Simulation summary

[HISS] BaSrAsI (R3m, #160), using the BaSrSbI cell parameters: calculated Eg^dir = 2.429 eV
[mBJ] RbScTe2 (R-3m, #166): calculated Eg^dir = 1.811 eV
[DD-RSH-CAM+SOC] Ba2BeN2 (I4/mmm, #139): calculated Eg^dir = 2.087 eV
[LDA] Ti2Pt2PbSi (R3m, #160): calculated Eg^dir = 1.026 eV